Ba2Ta2O7 [Cmcm], Hf on Ta's site by r²SCAN, against HSE06's band edges -> defect's donor level, below the conduction-band bottom 2.81 eV, defect's acceptor level, above the valence-band top 1.59 eV, defect's deepest level, from the nearer band edge 1.59 eV